- aqueous Si-Si bond oxidation reaction SiF3-SiH2F + H2O2 (cluster model of silicon), 3 additional explicit water molecules, 1 M etchant, stepwise oxidation: PBE0-D3(BJ)/SMD//B3LYP-D4 (remark: this method missed its lab check; the change with temperature is unreliable) lg(k/s⁻¹) per bond from Eyring theory at 80 °C and c(etchant) = 1 mol/L 7.3
- reaction of SiH2F-SiH3 with H2O2/NH3 in water (Si-Si bond oxidation, silicon cluster model), nonconcerted oxidation, 3 additional explicit H₂O, 1 M preformed etchant complex: PBE0-D3(BJ)/SMD//B3LYP-D4 (remark: this method missed its lab check; the change with temperature is unreliable) log10 of the per-bond transition state theory rate in s⁻¹ at 80 °C with 1 M preformed etchant complex 7.9
- aqueous cleavage of the Si-O bond of Si(OH)3-OB(OH)2 (a cluster model of borosilicate glass) by F⁻ with NH4⁺, 1 M pre-complexed etchant, +3 explicit H2O, associative route: ωB97M-V/C-PCM//B3LYP-D4 (remark: this method missed its lab check; the change with temperature is unreliable) log10 of the per-bond transition state theory rate in s⁻¹ at 80 °C with 1 M preformed etchant complex 4.0
- breaking of the Si-O bond in a cluster model of SiO2, SiF3-OSi(OH)3, on reaction with H3PO4 in the aqueous phase, no explicit water beyond the model, etchant concentration 1 mol·L⁻¹, associative mechanism: ωB97M-V/C-PCM//B3LYP-D4 (remark: this method missed its lab check; the change with temperature is unreliable) lg(k/s⁻¹) per bond from Eyring theory at 80 °C and c(etchant) = 1 mol/L 2.5, lg(k/s⁻¹) per bond from Eyring theory at 160 °C and c(etchant) = 1 mol/L 2.7
- the aqueous cleavage of the Si-N bond of SiF3-NHSi(NH2)3 (a cluster model of silicon nitride) by water, 3 further explicit waters, in pure water, associative path: r2SCAN-D4/SMD//B3LYP-D4 (remark: this method missed its lab check; the change with temperature is unreliable; ωB97M-V's Si-N barriers are far below those from measured etch rates) per-bond log10 TST rate (rate in s⁻¹) in water alone at T = 80 °C 6.3, per-bond log10 TST rate (rate in s⁻¹) in water alone at T = 160 °C 7.2
- wet chemical oxidation of the Si-Ge bond in SiGe (cluster model Si(GeH3)(OH)2-GeH3) by aqueous H2O2, no further explicit waters, etchant at 1 mol/L, one-step oxidation: LC-ωPBE-D3(BJ)/SMD//B3LYP-D4 (remark: this method missed its lab check; the change with temperature is unreliable; ωB97M-V's barriers for Ge and SiGe are far above those from measured etch rates) lg(k/s⁻¹) per bond from Eyring theory at 80 °C and c(etchant) = 1 mol/L -11.9
- the aqueous cleavage of the Si-O bond of Si(OSiH3)F2-OSiH3 (a cluster model of SiO2) by F⁻, 6 further explicit waters, etchant at 1 mol/L, associative path: PBE0-D3(BJ)/SMD//B3LYP-D4 (remark: this method missed its lab check; the change with temperature is unreliable) lg(k/s⁻¹) per bond from Eyring theory at 80 °C and c(etchant) = 1 mol/L 5.9
- the aqueous cleavage of the Si-O bond of Si(OH)2F-OSi(OH)3 (a cluster model of SiO2) by water (helped by HF), 3 further explicit waters, etchant at 1 mol/L, associative path: ωB97M-V/C-PCM//B3LYP-D4 (remark: this method missed its lab check; the change with temperature is unreliable) lg(k/s⁻¹) per bond from Eyring theory at 80 °C and c(etchant) = 1 mol/L 0.0
- aqueous cleavage of the Si-Sb bond of Si(OH)3-SbH2 (a cluster model of antimony-doped silicon) by F⁻, plus 3 explicit H2O, etchant conc. 1 M, proceeding associatively: PBE0-D3(BJ)/SMD//B3LYP-D4 (remark: this method missed its lab check; the change with temperature is unreliable) lg(k/s⁻¹) per bond from Eyring theory at 80 °C and c(etchant) = 1 mol/L 4.5
- reaction in which aqueous H2O2 oxidizes the germanium–germanium bond of the Ge(GeH3)(SiH3)(OH)-GeH3 cluster model for SiGe, extra explicit H2O: 3, etchant: 1 mol/L, mechanism: one-step oxidation: PBE0-D3(BJ)/SMD//B3LYP-D4 (remark: this method missed its lab check; the change with temperature is unreliable; another saddle is lower in this method; a lower path may exist; ωB97M-V's barriers for Ge and SiGe are far above those from measured etch rates) lg(k/s⁻¹) per bond from Eyring theory at 80 °C and c(etchant) = 1 mol/L -9.5
- Si-Si bond breaking in Si(OH)2-Si by H2O with NH3 assistance, edge site, ten-atom Si cage with H termination, (100)-face cluster model, aqueous, plus 3 explicit H2O, etchant conc. 1 M, proceeding associatively: PBE0-D3(BJ)/SMD//B3LYP-D4 (remark: this method missed its lab check; the change with temperature is unreliable) lg(k/s⁻¹) per bond from Eyring theory at 80 °C and c(etchant) = 1 mol/L 4.7
- Ge-Ge bond-breaking step in germanium etching by aqueous F⁻ (cluster model GeH2(GeH3)-GeH3), 1 further explicit water, etchant at 1 mol/L, direct path with no adduct: PBE0-D3(BJ)/SMD//B3LYP-D4 (remark: this method missed its lab check; the change with temperature is unreliable; with so few waters the barrier may be far off; ωB97M-V's barriers for Ge and SiGe are far above those from measured etch rates) lg(k/s⁻¹) per bond from Eyring theory at 80 °C and c(etchant) = 1 mol/L -7.0
- Si nitride Si-N bond cleavage by NH2O⁻ (SiF3-N(SiH3)2 cluster, aqueous phase), plus 3 explicit H2O, etchant conc. 1 M, proceeding associatively: ωB97M-V/C-PCM//B3LYP-D4 (remark: this method missed its lab check; the change with temperature is unreliable; ωB97M-V's Si-N barriers are far below those from measured etch rates) lg(k/s⁻¹) per bond from Eyring theory at 80 °C and c(etchant) = 1 mol/L 4.8
- SiH(GeH3)2-GeH3 + ClO⁻ reaction in aqueous solution (Si–Ge bond oxidation, SiGe cluster model), 3 additional explicit water molecules, 1 M etchant, stepwise oxidation: r2SCAN-D4/SMD//B3LYP-D4 (remark: this method missed its lab check; the change with temperature is unreliable; only the oxidant's O transfer was searched, and its Cl transfer may be much faster; ωB97M-V's barriers for Ge and SiGe are far above those from measured etch rates) lg(k/s⁻¹) per bond from Eyring theory at 80 °C and c(etchant) = 1 mol/L 4.6
- breaking of the Si-O bond in a cluster model of SiO2, SiF3-OSiH3, on reaction with HF in the aqueous phase, plus 6 explicit H2O, etchant conc. 1 M, proceeding associatively: LC-ωPBE-D3(BJ)/SMD//B3LYP-D4 (remark: this method missed its lab check; the change with temperature is unreliable; rough, as its top isn't a saddle) lg(k/s⁻¹) per bond from Eyring theory at 80 °C and c(etchant) = 1 mol/L 6.3
- aqueous cleavage of the Si-Ge bond of SiH2-Ge on an edge of a ten-atom cage cut from silicon and capped with H, as on a (100) face, with Si elsewhere (a cluster model of SiGe) by F⁻, plus 3 explicit H2O, etchant conc. 1 M, proceeding associatively: LC-ωPBE-D3(BJ)/SMD//B3LYP-D4 (remark: this method missed its lab check; the change with temperature is unreliable; ωB97M-V's barriers for Ge and SiGe are far above those from measured etch rates) lg(k/s⁻¹) per bond from Eyring theory at 80 °C and c(etchant) = 1 mol/L -4.7
- Ge–O bond cleavage in GeH3-OH by H2O in the aqueous phase, associative route in pure H₂O, 3 explicit waters in addition to the reactants: DLPNO-CCSD(T)/CBS//B3LYP-D4 plus ωB97M-V/SMD solvation (remark: this method missed its lab check; the change with temperature is unreliable) per-bond log10 TST rate (rate in s⁻¹) in water alone at T = 80 °C -5.3, per-bond log10 TST rate (rate in s⁻¹) in water alone at T = 160 °C -3.4
- wet chemical oxidation of the In-P bond in InP (cluster model In(OH)2(H2O)-PH2) by aqueous Br2, 3 additional explicit water molecules, 1 M etchant, stepwise oxidation: LC-ωPBE-D3(BJ)/SMD//B3LYP-D4 (remark: this method missed its lab check; the change with temperature is unreliable; rough, as its top isn't a saddle; the metal has fewer neighbors than in many solids, so may react far more easily than its film; the metal may hold too few waters; ωB97M-V's barriers on metals are below measured ones) lg(k/s⁻¹) per bond from Eyring theory at 80 °C and c(etchant) = 1 mol/L 9.9
- the aqueous cleavage of the Ge-Si bond of GeH2(SiH3)-SiH3 (a cluster model of SiGe) by HF, 2 further explicit waters, etchant at 1 mol/L, direct path with no adduct: r2SCAN-D4/SMD//B3LYP-D4 (remark: this method missed its lab check; the change with temperature is unreliable; ωB97M-V's barriers for Ge and SiGe are far above those from measured etch rates) lg(k/s⁻¹) per bond from Eyring theory at 80 °C and c(etchant) = 1 mol/L -15.4
- Ge(OH)3-GeH3/H2O etch reaction (germanium cluster model, Ge-Ge bond breaking, NH3-assisted, aqueous), plus 3 explicit H2O, etchant conc. 1 M, proceeding associatively: r2SCAN-D4/SMD//B3LYP-D4 (remark: this method missed its lab check; the change with temperature is unreliable; ωB97M-V's barriers for Ge and SiGe are far above those from measured etch rates) lg(k/s⁻¹) per bond from Eyring theory at 80 °C and c(etchant) = 1 mol/L -2.7
- H3PO4-promoted hydrolysis by water of the Si-O bond of a Si(CH2CH2CF3)(CH3)2-OSiH3 model cluster (silylated oxide or low-k film), aqueous, reactants plus 3 explicit H2O, etchant conc. 1 M, direct non-adduct route: r2SCAN-D4/SMD//B3LYP-D4 (remark: this method missed its lab check; the change with temperature is unreliable) lg(k/s⁻¹) per bond from Eyring theory at 80 °C and c(etchant) = 1 mol/L -4.4, lg(k/s⁻¹) per bond from Eyring theory at 160 °C and c(etchant) = 1 mol/L -3.3
- breaking of the In-O bond in a cluster model of In2O3, In(OH)F(H2O)-OIn(OH)2(H2O), on reaction with H3PO4 in the aqueous phase, 3 extra explicit H2O, [etchant] = 1 M, incoming ligand coordinates to the metal first: r2SCAN-D4/SMD//B3LYP-D4 (remark: this method missed its lab check; the change with temperature is unreliable; the metal has fewer neighbors than in many solids, so may react far more easily than its film; the metal may hold too few waters; ωB97M-V's barriers on metals are below measured ones; forms with a further bridge, which can be much lower, were left out) lg(k/s⁻¹) per bond from Eyring theory at 80 °C and c(etchant) = 1 mol/L 6.0, lg(k/s⁻¹) per bond from Eyring theory at 160 °C and c(etchant) = 1 mol/L 7.1
- Si-Si bond cleavage in Si(SiH3)F2-SiH3 (a cluster model of silicon) by HF2⁻ in aqueous solution, no explicit water beyond the model, etchant concentration 1 mol·L⁻¹, associative mechanism: DLPNO-CCSD(T)/CBS//B3LYP-D4 plus ωB97M-V/SMD solvation (remark: this method missed its lab check; the change with temperature is unreliable; with so few waters the barrier may be far off) lg(k/s⁻¹) per bond from Eyring theory at 80 °C and c(etchant) = 1 mol/L 3.6
- cleavage of the Si–N bond in the silicon nitride model cluster Si(NH2)F2-N(SiH3)2 by aqueous HF2⁻ in the presence of NH4⁺, 1 M pre-complexed etchant, +3 explicit H2O, associative route: ωB97M-V/C-PCM//B3LYP-D4 (remark: this method missed its lab check; the change with temperature is unreliable; probably overstates the barrier, as another protonated group would leave first; ωB97M-V's Si-N barriers are far below those from measured etch rates) log10 of the per-bond transition state theory rate in s⁻¹ at 80 °C with 1 M preformed etchant complex 5.6
- wet chemical oxidation of the Ge-Si bond in SiGe (cluster model Ge(SiH3)2(OH)-SiH3) by aqueous H2SO5, +3 explicit H2O, [preassociated etchant] = 1 M, one-step oxidation: ωB97M-V/C-PCM//B3LYP-D4 (remark: this method missed its lab check; the change with temperature is unreliable; ωB97M-V's barriers for Ge and SiGe are far above those from measured etch rates) log10 of the per-bond transition state theory rate in s⁻¹ at 80 °C with 1 M preformed etchant complex -1.0, log10 of the per-bond transition state theory rate in s⁻¹ at 130 °C with 1 M preformed etchant complex -0.5
- wet-etch step in which aqueous F⁻ breaks the Si-Ge bond of the SiGe cluster model SiF3-Ge(GeH3)3, plus 3 explicit H2O, etchant conc. 1 M, proceeding associatively: LC-ωPBE-D3(BJ)/SMD//B3LYP-D4 (remark: this method missed its lab check; the change with temperature is unreliable; rough, as its top isn't a saddle; ωB97M-V's barriers for Ge and SiGe are far above those from measured etch rates) lg(k/s⁻¹) per bond from Eyring theory at 80 °C and c(etchant) = 1 mol/L 4.7
- splitting of the silicon–oxygen bond in Si(OH)3-OH by an F⁻ ion in water, plus 4 explicit H2O, etchant conc. 1 M, proceeding associatively: DLPNO-CCSD(T)/CBS//B3LYP-D4 plus ωB97M-V/SMD solvation (remark: this method missed its lab check; the change with temperature is unreliable) lg(k/s⁻¹) per bond from Eyring theory at 80 °C and c(etchant) = 1 mol/L 0.1
- OH⁻-mediated scission of the Ge-O bond in GeH3-OH, in water, plus 3 explicit H2O, etchant conc. 1 M, proceeding associatively: PBE0-D3(BJ)/SMD//B3LYP-D4 (remark: this method missed its lab check; the change with temperature is unreliable) lg(k/s⁻¹) per bond from Eyring theory at 80 °C and c(etchant) = 1 mol/L 5.9
- the aqueous cleavage of the Si-C bond of Si(OH)3-CH3 (a cluster model of a low-k organosilicate) by HF2⁻, 4 further explicit waters, etchant at 1 mol/L, associative path: DLPNO-CCSD(T)/CBS//B3LYP-D4 plus ωB97M-V/SMD solvation (remark: this method missed its lab check; the change with temperature is unreliable) lg(k/s⁻¹) per bond from Eyring theory at 80 °C and c(etchant) = 1 mol/L -12.3
- hydrolytic cleavage of the silicon–oxygen bond of the SiO2 model compound SiF3-OSi(OH)3 by H3O⁺ in aqueous acid, +1 explicit H2O, [etchant] = 1 M, associative route: DLPNO-CCSD(T)/CBS//B3LYP-D4 plus ωB97M-V/SMD solvation (remark: this method missed its lab check; the change with temperature is unreliable; a lower path may exist; with so few waters the barrier may be far off) lg(k/s⁻¹) per bond from Eyring theory at 80 °C and c(etchant) = 1 mol/L -5.0, lg(k/s⁻¹) per bond from Eyring theory at 160 °C and c(etchant) = 1 mol/L -3.3
- aqueous-phase scission of the silicon–germanium bond in SiH2(GeH3)-GeH3 (a molecular model for SiGe) by the HF2⁻ ion, +1 explicit H2O, [etchant] = 1 M, associative route: DLPNO-CCSD(T)/CBS//B3LYP-D4 plus ωB97M-V/SMD solvation (remark: this method missed its lab check; the change with temperature is unreliable; a lower path may exist; with so few waters the barrier may be far off; ωB97M-V's barriers for Ge and SiGe are far above those from measured etch rates) lg(k/s⁻¹) per bond from Eyring theory at 80 °C and c(etchant) = 1 mol/L -4.1
- breaking of the Ti-O bond in a cluster model of TiO2, TiF3-OTi(OH)3, on reaction with HCl in the aqueous phase, 1 M pre-complexed etchant, +3 explicit H2O, new metal-ligand bond forms first: r2SCAN-D4/SMD//B3LYP-D4 (remark: this method missed its lab check; the metal has fewer neighbors than in many solids, so may react far more easily than its film; the metal may hold too few waters; ωB97M-V's barriers on metals are below measured ones; forms with a further bridge, which can be much lower, were left out) log10 of the per-bond transition state theory rate in s⁻¹ at 25 °C with 1 M preformed etchant complex 2.7